crystal; symmetry; system; theory; net magnetic moment of the vacancy supercell relative to the pristine supercell [Bohr magnetons]
ordered Ga0.875Al0.125N; P3m1, no. 156; neutral aluminum vacancy; r²SCAN+rVV10; 3